First-principles data

Compound, Symmetry, Case, Theory, Remark, Quadrupole coupling eQVzz/h of ²⁵Mg [MHz], Net spin on the atom (in its Voronoi cell) [electrons]
MgO, Fm-3m, "Li on Mg's site next to interstitial H, charge -1, spin 1/2, about C3v symmetry, nucleus: Mg with 1 H at 1.97 Å and 6 O at 2.10 to 2.14 Å, 1.97 Å from the atom with the most spin, mean of 3 alike", PBEsol on HSE06 geometries, this charge is never the stable one, 0.93, 0.002